DFT results

With vdW-DF-cx, we obtain for MgTiAg4 in Cmmm (+0.75% uniaxial strain parallel to [100]) a computed Eg of 0.0 eV.